Calculated properties

When an N vacancy with added OH near the interface of Al2O3 on GaN(0001) (1.5 Å from the Al2O3/Ga-face GaN(0001) interface (interface 1), on the GaN side) is calculated with HISS (remark: one site in one model; the passivant doesn't stay bonded at the defect; the same calculation in HSE06 missed its lab check), the thermodynamic charge transition level ε(+2/0) referenced to the GaN valence band maximum is 2.51 eV.

We ran HSE06 on an Se-substituted N dangling bond with two Si back-bonds near the Si3N4/polar GaN interfaces (interface 1 between GaN (Ga face, (0001)) and amorphous Si3N4, 5.4 Å into the Si3N4) (remark: one site in one model; a metastable level; this method missed its lab check) and found that its thermodynamic charge transition level ε(+1/0) referenced to the GaN valence band maximum is 1.12 eV.